Simulation summary

| formula | symmetry | method | wire-grid polarisation extinction ratio for 248 nm light [dB] | wire-grid transmittance T at λ = 248 nm [%] |
|---|---|---|---|---|
| Sr$_{18}$Ni$_{13}$O$_{42}$ | P1 | Meep, on r²SCAN+U with the gap of HSE06 | 13.0 | 49 |